Simulation summary

crystal  space group  system  method  remark  result  experiment
Ta3B4  Immm  +1.5% uniaxial strain along [001]  r2SCAN  -  D(E) averaged from about 0.2 eV below to about 0.2 eV above EF 0.249 states/eV per atom; total energy per atom referenced to zero strain 3.582 meV atom⁻¹; uniaxial normal stress (compression negative) 7.286 GPa  -
W2Ru5Ni  Amm2  +2% biaxial strain in the (001) plane  HSE06  doubtful: the average over energy may be far from the value at the Fermi level itself, and can even change the other way  D(E) averaged from about 0.2 eV below to about 0.2 eV above EF 0.450 states/eV per atom  -
LaCo2  Fd-3m  no spin  r2SCAN  -  D(E) averaged from about 0.2 eV below to about 0.2 eV above EF 1.203 states/eV per atom  -
KRuBi2O6  R3  -3.6% biaxial strain in the (0001) plane, other dimensions held  LDA  -  D(E) averaged from about 0.2 eV below to about 0.2 eV above EF 0.488 states/eV per atom; highest spin moment of any atom 0.000 μ_B  -
Rb2KAs  P63/mmc  -  WC  -  D(E) averaged from about 0.2 eV below to about 0.2 eV above EF 0.601 states/eV per atom  -
PdAu4Ag3  I4/mmm  -1.2% biaxial strain in the (001) plane  optB88-vdW  -  D(E) averaged from about 0.2 eV below to about 0.2 eV above EF 0.315 states/eV per atom  -
Co3RuAl2  Cm  on the lattice of Co3NiAl2  HSE06  doubtful: the cell isn't fully relaxed  D(E) averaged from about 0.2 eV below to about 0.2 eV above EF 0.151 states/eV per atom; spin polarisation of the electronic states near the Fermi level 92.45 %; highest spin moment of any atom 1.771 μ_B  -
Cu3AsS4  P-43m  +3% uniaxial strain along [001]  PBEsol  -  D(E) averaged from about 0.2 eV below to about 0.2 eV above EF 0.326 states/eV per atom; total energy per atom referenced to zero strain 2.356 meV atom⁻¹; uniaxial normal stress (compression negative) 1.578 GPa  -
Nb5WCo4  P4/mmm  -0.75% uniaxial strain along [001]  HISS  -  D(E) averaged from about 0.2 eV below to about 0.2 eV above EF 0.563 states/eV per atom  -
AuGeSb  F-43m  -  MS2  -  D(E) averaged from about 0.2 eV below to about 0.2 eV above EF 0.256 states/eV per atom; average vF 7.705 10⁵ m/s  -
CrAu3  Pm-3m  +1% biaxial strain in the (001) plane  r2SCAN  -  D(E) averaged from about 0.2 eV below to about 0.2 eV above EF 0.335 states/eV per atom; average vF 6.762 10⁵ m/s; spin polarisation of the electronic states near the Fermi level -14.79 %; highest spin moment of any atom 4.074 μ_B; orbital contribution to the magnetic moment of the most magnetic element -0.025 μ_B; total energy per atom referenced to zero strain 1.179 meV atom⁻¹  -
InGa2AlP2N2  P2  -1% uniaxial strain along [010]  r2SCAN  -  D(E) averaged from about 0.2 eV below to about 0.2 eV above EF 0.044 states/eV per atom; total energy per atom referenced to zero strain 0.523 meV atom⁻¹; uniaxial normal stress (compression negative) -0.956 GPa  -
Te3As4  R-3m  -2.4% biaxial strain in the (0001) plane  SCAN+rVV10  -  D(E) averaged from about 0.2 eV below to about 0.2 eV above EF 0.143 states/eV per atom; total energy per atom referenced to zero strain 9.987 meV atom⁻¹; average in-plane stress (σxx + σyy)/2 (tensile > 0) -2.495 GPa  -
Ag3Sn  P63/mmc  -  AM05  -  D(E) averaged from about 0.2 eV below to about 0.2 eV above EF 0.273 states/eV per atom  -
Ba2NiP2  I4/mmm  -  PBEsol+SOC  -  D(E) averaged from about 0.2 eV below to about 0.2 eV above EF 0.826 states/eV per atom; highest spin moment of any atom 0.552 μ_B; magnitude of the largest atomic orbital magnetic moment 0.033 μ_B  -
PtPdIn4  P4/mmm  -  PBEsol  -  D(E) averaged from about 0.2 eV below to about 0.2 eV above EF 0.390 states/eV per atom  -
AgCu3Ga3  I4mm  on the lattice of AgCu3Al3  PBEsol  doubtful  D(E) averaged from about 0.2 eV below to about 0.2 eV above EF 0.280 states/eV per atom  -
NiCo2Ge2  P4/mbm  -  PBEsol  -  D(E) averaged from about 0.2 eV below to about 0.2 eV above EF 0.707 states/eV per atom  -
Ti8Cr  I4/mmm  -  r²SCAN+rVV10  -  D(E) averaged from about 0.2 eV below to about 0.2 eV above EF 1.726 states/eV per atom  -
Mo2GaC  C2/m  -  v2-sregTM  -  D(E) averaged from about 0.2 eV below to about 0.2 eV above EF 0.580 states/eV per atom  -
V2RhPt  P4/mmm  -  PBEsol  -  D(E) averaged from about 0.2 eV below to about 0.2 eV above EF 0.939 states/eV per atom; average vF 3.915 10⁵ m/s; isotropic shear modulus μ (Hill approximation) 132.4 GPa; VRH-averaged elastic modulus E 340.3 GPa; C11 522.4 GPa; C12 98.94 GPa  -
FePt3  P4/mmm  -  PBEsol+SOC  not the ground state  D(E) averaged from about 0.2 eV below to about 0.2 eV above EF 1.029 states/eV per atom; highest spin moment of any atom 2.850 μ_B; magnitude of the largest atomic orbital magnetic moment 0.072 μ_B  FePt3 (Cu3Au type, Pm-3m): ordered moment 3.3 μB (for Fe, atomically ordered, neutron diffraction)
OsAl2B2  P4/mbm  on the lattice of FeAl2B2  r2SCAN  -  D(E) averaged from about 0.2 eV below to about 0.2 eV above EF 0.223 states/eV per atom; isotropic shear modulus μ (Hill approximation) 181.1 GPa; VRH-averaged elastic modulus E 461.8 GPa; C11 785.5 GPa; C12 191.4 GPa; C13 166.4 GPa  -
sudovikovite (PtSe2)  -  +0.75% biaxial strain in the (0001) plane  r2SCAN  -  D(E) averaged from about 0.2 eV below to about 0.2 eV above EF 0.194 states/eV per atom; average vF 3.641 10⁵ m/s  -